Calculated properties

Within r²SCAN+rVV10, cubic Cs₂KIrCl₆ in Fm-3m is found to have an average volume per atom of 29 Å3/atom. LiBaPu2Br8 in P2/m was studied in r²SCAN+rVV10, where its average volume per atom equals 35 Å3/atom. Within r2SCAN meta-GGA, tetragonal CdPa₂NpO₈ in I-4m2 is found to have an average volume per atom of 13 Å3/atom. Y5PtTe4 in I4/mmm was studied in r²SCAN+rVV10, where its average volume per atom equals 28 Å3/atom. Within r²SCAN+rVV10, monoclinic Ba₄GeI₄ in C2/m is found to have an average volume per atom of 47 Å3/atom. Sc4RhIr2Ga in R-3m was studied in r2SCAN meta-GGA, where its average volume per atom equals 17 Å3/atom. Within r2SCAN meta-GGA, hexagonal MnCu₆Zn in P-6m2 is found to have an average volume per atom of 12 Å3/atom. BiAlV2O8 in P-3m1 was studied in r2SCAN meta-GGA, where its average volume per atom equals 13 Å3/atom. Within r²SCAN+U, EuFeP2O7 in P-1 is found to have an average volume per atom of 12 Å3/atom. Within r2SCAN meta-GGA, tetragonal Sc₂SiSe in P4/mmm is found to have an average volume per atom of 20 Å3/atom. monoclinic Ba₂PbB₂S₆ in C2/m was studied in r²SCAN+rVV10, where its average volume per atom equals 25 Å3/atom. Within r2SCAN meta-GGA, cubic PdGeTe in P2₁3 is found to have an average volume per atom of 21 Å3/atom.